With r2SCAN+U+rVV10, we obtain for NaCoRuCl6 in P312, #149 a net spin moment of 0.00 μB/atom.